Simulation summary

LaTlSe2 in P63/mmc; r²SCAN; E_form -1.67 eV per atom